With DFT (PBEsol), we obtain for rhombohedral Al4C3 (space group No. 166) (at a pressure of 8 GPa) a lattice constant a of 3.290 Å, a lattice constant c of 24.60 Å, a density of 3.111 g/cm³, a mean distance to the nearest neighbour of 1.937 Å, a shortest distance from Al to its first shell of neighbours of 1.893 Å and a longest distance from Al to its first shell of neighbours of 2.136 Å. Measurements on Al4C3 (D7_1 type, R-3m) at ambient pressure find a = 3.33, c = 24.98 Å. Measurements on Al4C3 (hexagonal, R-3m) at ambient pressure find a density of 2.95 g/cm³ (298 K).